Computed values

one Hf adatom at the triangular-microfaceted B step of the Ir(111) surface; RPBE; energy at the lower step edge relative to the terrace -0.820 eV